DFT results

## orthorhombic Ag₄HfMg (Cmmm)
OFR2 results
enthalpy of formation: -0.1 eV per atom

## orthorhombic titanium orthosilicate (Cmmm)
PBEsol results
me*: 0.82 m0